DFT results

| formula | space group | case | functional | remark | result | lab value |
|---|---|---|---|---|---|---|
| O$_{6}$SbScZn$_{2}$ | R3, no. 146 | - | DFT-HSE06 | - | mean electron effective mass 0.34 electron masses | - |
| Al$_{2}$GaLuN$_{4}$ | Cmmm, no. 65 | - | DFT-PBEsol | without LO-TO splitting | highest zone-center phonon frequency 729 cm⁻¹ | - |
| Cd2ZnSe3 | P3m1 | - | DFT-PBEsol | - | bulk modulus 55 GPa | - |
| Nb3B4 | Immm | +1.6% biaxial strain in the (010) plane | v2-sregTM | - | computed band gap 0.00 eV | unstrained Nb3B4 (Immm): band gap 0 eV (metallic, no gap) |
| Y4Sb3Bi | Fmmm | - | DFT-PBEsol | - | computed band gap 0.00 eV | - |
| silver thiophosphate | I$\bar{4}$2m, no. 121 | (001)-plane biaxial strain: -3%, cell clamped out of plane | DFT-r2SCAN | - | energy relative to the unstrained cell 17.18 meV/atom; mean in-plane stress, positive in tension -4.474 GPa | - |
| AlBa$_{2}$In | R3m, no. 160 | - | DFT-r2SCAN | - | computed band gap 0.00 eV | - |
| Cl$_{4}$CsH$_{2}$K | I422, no. 97 | - | DFT-PBEsol | - | lowest optical phonon at the zone centre (negative if imaginary) 31.84 cm⁻¹; mean electronic relative permittivity 2.564; long-wavelength refractive index (mean over directions) 1.601; birefringence (extraordinary less ordinary index) -0.115 | - |
| CoGeMn$_{2}$ | F$\bar{4}$3m, no. 216 | 12 GPa | DFT (LDA) | - | volume 10.4 Å³ per atom | - |
| MgOPPr | R$\bar{3}$m, no. 166 | - | MACE-MPA-0 (machine-learned potential) | - | lowest optical phonon at the zone centre (negative if imaginary) 83.40 cm⁻¹ | - |
| C$_{14}$H$_{10}$As$_{4}$ | P$\bar{1}$, no. 2 | - | r²SCAN+D4 | - | hole mass (harmonic mean over directions) 0.760 m_e | - |
| AuGaSe$_{4}$Zn$_{2}$ | Amm2, no. 38 | - | vdW-DF-C09 | - | volume 24.6 Å³ per atom | - |
| GaInLu$_{4}$N$_{2}$ | P$\bar{6}$m2, no. 187 | - | DFT (LDA) | doubtful: it includes the strain energy of another functional's geometry | formation energy -1.27 eV per atom | - |
| NbS$_{4}$V | C2/m, no. 12 | - | DFT (LDA) | - | net magnetic moment 0.17 μB per atom | - |
| Fe$_{2}$Pd$_{2}$Pt$_{3}$ | C2/m, no. 12 | - | PBEsol+DMFT | - | largest lasting moment of a d shell in the paramagnet 2.743 μB; largest instantaneous moment of a d shell 2.920 μB | - |
| Al$_{4}$Pd$_{5}$Y | P4/mmm, no. 123 | at the lattice parameters of ScPd$_{5}$Al$_{4}$ | rev-vdW-DF2 | doubtful | density of states within about 0.2 eV of the Fermi level 0.374 states/eV per atom | - |